## Li2InGaTe4 in I-4, no. 82
GGA-PBEsol results
bulk elastic modulus: 28 GPa

## VTaNbC3 in P4mm, no. 99
PET-OMat-S (machine-learned potential) results
bulk elastic modulus: 294 GPa

## Nb2MoAlC2 in P63mc, no. 186
GGA-PBEsol results
bulk elastic modulus: 225 GPa

## La3BiO3 in C2/m
MACE-MPA-0 (machine-learned potential) results
bulk elastic modulus: 74 GPa